GaBr2 (space group C2/m), at 1.5 GPa / r2SCAN+rVV10 / hole conductivity effective mass (directional harmonic mean): 0.865 mₑ / median of the optical transition energies: 7.006 eV
PtCu5Al6 (space group Cmmm) / r²SCAN / average DOS within approximately ±0.4 eV of the Fermi level: 0.207 states/eV per atom